DFT results

## TaVRuAl [F-43m, no. 216], neutral vanadium-on-ruthenium antisite defect, supercell of 32 atoms
DFT (r2SCAN) results
remark: doubtful
total spin moment ms of the cell: 20.99 μB
max. atomic spin moment ms: 2.288 μB

## CoIn [P6/mmm]
r²SCAN+rVV10 results
total magnetic moment per atom: 0.8 Bohr magnetons per atom